Computed values

Within r2SCAN, LaYNi2Ge2 (space group P-3m1) is found to have a unscreened plasma energy of free electrons of 4.03 eV, a least unscreened plasma energy over polarisations of 2.91 eV, a lowest plasmon of 14.20 eV, a plasmonic quality −ε1/ε2 at 633 nm of 0.62, a sunlight absorbed by an opaque piece of 41 % and a daylight through a 10 nm film of 44 %. InLa<sub>2</sub>SrO (space group P4/mmm, No. 123) was studied in r2SCAN+rVV10, where its plasma frequency equals 2.93 eV, its rms Fermi velocity equals 4.49 ×10⁵ m/s, its resistivity times mean free path equals 26.6 ×10⁻¹⁶ Ω m², its lowest plasma frequency equals 2.42 eV, its highest plasma frequency equals 3.15 eV and its resistivity times mean free path along best axis equals 23.7 ×10⁻¹⁶ Ω m². Within HSE06, PdCoZnO<sub>4</sub> (space group Imma, No. 74) is found to have a calculated least direct gap of 1.14 eV. Within r2SCAN, RhNb<sub>3</sub> (space group Fm-3m, No. 225) is found to have a mean Bader charge (Nb) of 0.49 e and a mean Bader charge (Rh) of -1.46 e. MoCl<sub>5</sub> (space group P-1, No. 2) was studied in r2SCAN+U+rVV10, where its mean electron mass equals 3.10 m_e. Within r2SCAN, Y<sub>3</sub>LiGeS<sub>7</sub> (space group P6<sub>3</sub>, No. 173) is found to have a nearest neighbours (Ge–S) of 2.20 Å, a nearest neighbours (Li–S) of 2.51 Å and a nearest neighbours (Y–S) of 2.71 Å. Within r2SCAN, Bi<sub>2</sub>NiY (space group P4/nmm, No. 129) is found to have a field gradient Vzz (Y) of -2.82 ×10²¹ V/m², a field gradient's asymmetry (Y) of 0.00, a field gradient Vzz (Ni) of 0.83 ×10²¹ V/m², a field gradient's asymmetry (Ni) of 0.00, a quadrupole coupling size (Ni) of 3.24 MHz and a highest NQR line (Ni) of 1.62 MHz. Within r2SCAN+U+rVV10, Re<sub>2</sub>CoO<sub>8</sub> (space group P-3m1, No. 164) is found to have an other spins edge below the valence band top of 0.71 eV and an other spins edge above the conduction band bottom of 0.35 eV. Within r2SCAN, Pt<sub>4</sub>Pd<sub>3</sub>Nb<sub>2</sub> (space group C2/m, No. 12) is found to have an energy of formation of -0.59 eV/atom. Within r2SCAN, Pu<sub>2</sub>PdLi<sub>3</sub>Se<sub>6</sub> (space group C2/m, No. 12) is found to have a mean Bader basin volume (Li) of 4.0 Å³, a mean Bader basin volume (Pd) of 17.1 Å³, a mean Bader basin volume (Pu) of 21.0 Å³ and a mean Bader basin volume (Se) of 32.9 Å³. Within r2SCAN, CuSc<sub>2</sub>Si<sub>3</sub> (space group Fmmm, No. 69) is found to have a states at the Fermi level of 0.29 per eV per atom. Ti<sub>5</sub>Cr<sub>5</sub>La<sub>9</sub>CaO<sub>30</sub> (space group P1, No. 1) was studied in r2SCAN+U, where its mean electron mass equals 21.00 m_e.